[r²SCAN molecular dynamics] initially bare Al(111), then modified (added Cl: 14.5 per nm²), recoil ejection of AlCl from the surface, kick along the outward normal to the group fragment of 1 Al and 1 Cl as a whole with ligands that it shared with its neighbours, which has 8 Al-Al and 1 Cl-Al bonds to the surface and whose Al lies 5.68 Å below the highest atom, 0.83 nm² cell at 0 K, one trajectory after a recoil of 11.31 eV, the departing fragment being the kicked atoms with any ligands that hung on them, less any that have broken away: Δz_frag at t = 377.68 fs = 6.53 Å, Δz_frag at t = 420.14 fs = 7.04 Å, Δz_frag at t = 470.41 fs = 7.52 Å
[r²SCAN+rVV10] cristobalite-like germanium(IV) selenide in No. 122, chromium interstitial (Cr_i) (remark: this charge state isn't settled): d_min(Cr–Se), q = +2 = 2.51 Å, d_min(Cr–Se), q = +1 = 2.55 Å, d_min(Cr–Se), q = 0 = 2.53 Å, d_min(Cr–Se), q = -3 = 2.40 Å
[HISS] O vacancy in the interfacial region between an amorphous Al2O3 film and the ZnO(11-20) substrate, 0.5 Å from interface 1 on the ZnO side, at a site with 1 Al and 3 Zn nearest neighbours (remark: one site in one model; shallow levels aren't counted): thermodynamically stable charge state for EF at the ZnO valence band maximum = 2 e, equilibrium charge state with EF at the conduction band edge of ZnO = 0.00 e
[r²SCAN + T-matrix] α-Al2O3 in R-3c, Ta on Al's site, neutral, 2 unpaired electrons (remark: not checked against measurements; leaves out scattering by the defect's spin or reorientation): lowest resonant phonon-scattering frequency, sharp or broad, from the scattering phase shifts = 3.6 THz
[TASK] silicon vacancy close to the interface between an Al2O3 overlayer and 4H-SiC(0001), 3.3 Å inside 4H-SiC from interface 1, where its Si face (0001) meets Al2O3, site bonded to 4 C (remark: one site in one model; shallow levels aren't counted; the defect moves or rebonds away from this site): stable charge state at the VBM of 4H-SiC = 2 e, defect charge state with the Fermi level at the conduction band edge of 4H-SiC = -4 e
[r2SCAN] CuAu-type In0.5Ga0.5As, vacancy-sulfur pair (VIn–SAs), ordered alloy, ground-state structure in each charge state (remark: not checked against measurements): lowest principal value of the force dipole tensor at defect charge q = -1, Fermi level at the top of the valence band (positive when it dilates the crystal) = -18.1 eV, intermediate principal value of the elastic dipole tensor (positive = expansive) for charge state -1, Fermi level at the VBM = -10.2 eV, P_max(q = -1, EF = E_VBM), largest eigenvalue of the elastic dipole tensor (positive = expansion) = -5.3 eV
[r²SCAN-D4/SMD//B3LYP-D4] Ge-H cleavage, Ge(GeH3)3-H cluster for Ge, OH⁻ with N(CH3)4⁺, aqueous, 3 additional explicit water molecules, 1 M preassociated etchant, direct pathway without adduct formation (remark: this method missed its lab check): free energy of the pre-reaction complex with respect to the isolated reactants at 25 °C = 23.7 kJ mol⁻¹, Gibbs energy with respect to the infinitely separated reactants of the intermediate with the bond cleaved and a new group attached to the centre at 25 °C = 107.9 kJ mol⁻¹, ΔG of TS2 vs. separated reactants (H transfer, 25 °C) = 101.5 kJ mol⁻¹, G(product complex) − G(separated reactants) at 25 °C = 8.2 kJ mol⁻¹
[HSE06] AlN (aluminium nitride), germanium-beryllium pair (GeAl–BeAl), charge -1, spin 1/2, about Cs symmetry, nucleus: Al with 4 N at 1.89 to 1.91 Å, 2.94 Å from the atom with the most spin, mean of 2 alike, the lower in isotropic coupling's size of 2 such (remark: this charge is never the stable one): ²⁷Al quadrupolar coupling constant = -2.60 MHz, nuclear quadrupole coupling asymmetry η = 0.62, net spin within the atom's Voronoi cell = 0.001 electrons, s-orbital spin population in the atom's PAW sphere = -0.001 electrons, atomic p spin population ρp (PAW sphere) = -0.001 electrons
[PBE0-D3(BJ)//ωB97X-D3(BJ)] the reactant complex of the gas-phase reaction MoCp2 + Si(OH)(OSiH3)3 → MoH(OSi(OSiH3)3)Cp2, triplet; second reactant: a molecular model of a lone silanol; surface modeled: silica (remark: not checked against measurements): H − H(separated reactants) at 298 K = -45.7 kJ mol⁻¹
[transition-state theory on r²SCAN+rVV10] amorphous GeSe, reaction Ge-Ge + HF → Ge-F + H-Ge of one molecule with one Ge-Ge bond, at one 2.59 Å bond picked for a low transition state, with the attacked Ge bonded to 2 Se and 1 Ge, and the leaving Ge to 3 Se and 1 Ge at angles of 107°, 116° and 122° to the bond (remark: not checked against measurements; a learned potential made the glass; no tunnelling or back reaction): common logarithm of the preexponential factor A in s⁻¹ (T = 25 °C, zero-point contribution included) = 13.7, log10 rate coefficient (s⁻¹, molecule already at the bond, 400 °C) = 8.6, base-10 logarithm of the per-bond reaction rate in s⁻¹ under equilibrium with the gas phase (p = 1 bar, T = 400 °C) = 2.7, common logarithm of the preexponential factor A in s⁻¹ (T = 400 °C, zero-point contribution included) = 13.8, log10 rate coefficient (s⁻¹, molecule already at the bond, 900 °C) = 10.8, base-10 logarithm of the per-bond reaction rate in s⁻¹ under equilibrium with the gas phase (p = 1 bar, T = 900 °C) = 4.7
[r2SCAN] silicon segregated at the Rh(111)∥Ti(0001) coincidence interface, 1.00 nm² of interface per solute atom, supercell with 16:13 surface cells, rotation angle 13.9°, in-plane strains in Ti of 1.6% and 1.6% (remark: this method missed its lab check; an idealized interface, with no sites tried inside the Ti; a lower structure may exist; the conductor would break within itself first): change in ideal work of separation per segregant atom, Rice-Wang thermodynamic model, segregant on the Ti fracture surface (negative if embrittling) = 1.14 eV, ΔW_sep (solute on the Ti fracture surface) = 0.18 J/m²
[harmonic transition-state theory on RPBE//rev-vdW-DF2] reaction Al(C2H5)3* → Al(C2H5)2* + C2H5* on Al/Sc-terminated Al3Sc(111) precovered with 5.2 I per nm², cell cross-section 1.16 nm^2 (remark: the saddle has no imaginary mode on a rigid slab; may be too fast, as any rise to the separated fragments isn't counted; the reactant is unbound in this method, so this means little): log₁₀ of the forward rate constant kf (s⁻¹) at 200 °C = 4.6, log₁₀ of the forward rate constant kf (s⁻¹) at 300 °C = 5.8, log₁₀ of the forward rate constant kf (s⁻¹) at 400 °C = 6.7
[RPBE//rev-vdW-DF2] the reaction IrCp(CO)2(g) + 1/2 H2(g) → Ir(s) + CpH(g) + 2 CO(g) (remark: this method missed its lab check, putting depositions too far uphill): reaction energy (electronic) = 1.24 eV, Gibbs free energy of reaction at 200 °C and 1 bar partial pressure of each gas = 0.11 eV, Gibbs free energy of reaction at 300 °C and 1 bar partial pressure of each gas = -0.11 eV, Gibbs free energy of reaction at 400 °C and 1 bar partial pressure of each gas = -0.33 eV
[r²SCAN+rVV10] β-Ga2O3 film (C2/m phase, (010) orientation, free-standing, 12 cation layers), 12.2 x 3.0 x 5.8 Å reference cell for hkl, uncovered surfaces (remark: not checked against measurements): average bond length in cation layer 1 from the surface (averaged over both surfaces) = 1.922 Å, average bond length in cation layer 2 from the surface (averaged over both surfaces) = 1.897 Å, average bond length in cation layer 3 from the surface (averaged over both surfaces) = 1.930 Å, average bond length in cation layer 4 from the surface (averaged over both surfaces) = 1.930 Å, average bond length in cation layer 5 from the surface (averaged over both surfaces) = 1.930 Å, average bond length in cation layer 6 from the surface (averaged over both surfaces) = 1.930 Å
[RPBE + harmonic transition-state theory on rescaled rev-vdW-DF2 geometries and vibrations] diffusion of F toward the bulk at the Ni/Si-terminated NiSi(111) surface, axis order b < a < c, weakest-bound atom of the adsorbed F layer, 10.4 nm⁻² or 8 per cell, with the others on the surface, most stable surface site to most stable site (depth ≤ 2.15 Å) (remark: not checked against measurements; metastable, as a structure with a displaced host atom lies lower; the saddle leads to a state with another adatom moved): log10 k (k in s⁻¹) at 200 °C = -23.2, log10 k (k in s⁻¹) at 300 °C = -16.9, log10 k (k in s⁻¹) at 400 °C = -12.5
[r2SCAN] ordinary C–C bond carrying an added S atom near the interface of SiO2 on the polar surfaces of 4H-SiC (model 4), 1.1 Å deep in 4H-SiC, interface 1, Si-face (0001) 4H-SiC/SiO2 (remark: one site in one model; shallow levels aren't counted; the defect moves or rebonds away from this site): thermodynamically stable charge state over the entire 4H-SiC band gap = 0.00 e
[rev-vdW-DF2 on r²SCAN+rVV10 geometries] amorphous SiBCN containing 8 atomic percent hydrogen (modeled as Si28B24N54C8H10), reaction B-N + CH3OH → B-OCH3 + H-N of one molecule with one B-N bond, lowest located in a site search for this bond type (remark: barely checked against measurements; the glass is a bond-switching model; this glass's gap and easiest reactions may be those of defects; probably about 0.2 eV too low, to judge by coupled cluster on molecules; the molecule may have easier ways to react; the attacked bond doesn't fully break): ETS (vs. free gas + empty glass) = -0.75 eV
[r²SCAN molecular dynamics] pristine monoclinic HfO2(-111), one impact of a neutral 25 eV O atom, target at 0 K, bombarded at normal incidence, line of incidence 0.80 Å from O (1.2 Å below the surface) and 1.59 Å from Hf (1.2 Å below), depth zero at the highest host atom, negative on the vacuum side (remark: one trajectory, not a mean): projectile kinetic energy at 0.5 fs = 25.08 eV, projectile kinetic energy at 4.1 fs = 25.20 eV, projectile kinetic energy at 7.7 fs = 25.40 eV, projectile kinetic energy at 11.3 fs = 25.46 eV, projectile kinetic energy at 15 fs = 25.16 eV, projectile kinetic energy at 18.7 fs = 17.04 eV
[r2SCAN] Zn at the coincidence-site interface formed by Mo(110) and 3C-SiC(111) with Si termination, most open Mo site, solute density 1/0.84 nm⁻², coincidence cell 6:5, twist 19.5°, ε(SiC) = 2.3%, 0.2% (remark: not checked against measurements; an idealized interface, with no sites tried inside the SiC): energy of the segregated solute minus that of the solute on a substitutional site in bulk Mo = -0.11 eV
[r²SCAN+rVV10] tetragonal (P42/nmc) Hf0.5Zr0.5O2 with N on 3.12% of the anion sites and compensating vacancies on 1.56% of the O sites, clamped to the polar phase's (111) plane at -2% biaxial strain, in its own lowest orientation, one quasi-random Hf16Zr16O61N2 cell (remark: the tetragonal cell is distorted, and is tetragonal only on average): V per cation = 33.08 Å^3, average biaxial film stress σf (compressive negative) = -2.9 GPa
[r²SCAN ΔSCF on HSE06 geometries] amorphous InGaZnO4 capped with amorphous HfO2, Hf atom (bonded to 6 O at 1.98 to 2.29 Å; 2.3 Å from the defect's centre; 0.5 Å into the amorphous HfO2 from the interface) at an O vacancy (charge +2; 0.9 Å into the amorphous InGaZnO4 from the interface) in a stack (remark: atoms' shifts narrowly missed their lab check; one small model of the interface; includes a wider rearrangement of the stack; the frozen core made Hf's shifts 21% too large in test molecules): Hf 4f core-level shift relative to the same atom in the defect-free structure = 0.49 eV
[r2SCAN] amorphous In-Ga-Zn oxide (In:Ga:Zn = 1:4:1), O atom (bonded to 2 In and 1 Ga; 4.00 Å from the defect) at an O vacancy (charge 0; the missing O was bonded to 1 In and 2 Ga; nearest metals Ga at 1.3 Å, In at 1.9 Å, Ga at 2.0 Å, Zn at 3.3 Å and Ga at 3.4 Å) (remark: not checked against measurements; a learned potential made the glass; with the core hole its sign may differ): O 1s XPS binding energy shift (initial-state approximation) referenced to the mean of all O sites in the defect-free film = -0.10 eV, O 1s binding energy shift in the initial-state approximation, relative to the same atom without the defect = -0.12 eV
[rev-vdW-DF2] adsorbate-free Rh(111), band of the symmetric C-H stretch of CH3 bonded to C (the higher in wavenumber of 2 such; one mode per cell) at the reacting site after the step ZnEt2 → ZnEt* + Et*, supercell cross-section 1.0 nm² (remark: such values missed their lab check in r2SCAN+rVV10; the product may have lower forms): harmonic vibrational frequency = 2905 cm⁻¹
[HSE06 on r²SCAN geometries] amorphous indium-zinc oxide (2:1 In:Zn), In atom (neighbours O at 2.06, 2.09, 2.11, 2.20, 2.35 and 2.35 Å; nearest metal In at 2.99 Å; 2.77 Å from the defect) at interstitial H (charge +1; as a hydroxyl; nearest metals Zn at 2.4 Å, In at 2.8 Å, In at 2.8 Å, In at 2.9 Å and In at 3.2 Å) (remark: such values missed their lab check, which had only other elements; a learned potential made the glass): C_Q (e²qQ/h) of ¹¹⁵In = -243 MHz, asymmetry parameter of the nuclear quadrupole interaction = 0.41